interfacial Si vacancy (V_Si) at SiO2/Si(001), model 3, 0.6 Å into the Si from interface 2, at a site bonded to 2 O + 2 Si; HSE06 (remark: one site in one model; one charge is only metastable; includes a wider rearrangement of the stack; not converged with the cell's size; this method missed its lab check; includes rebonding); charge transition level above the Si VBM for +2 → +1, at the fixed geometry of the initial charge state: 0.38 eV; E(q = +1, geometry of q = +2) − E(q = +1, relaxed geometry): 1.46 eV; configuration-coordinate difference ΔQ between the +2 and +1 charge states: 29.0 amu^½ Å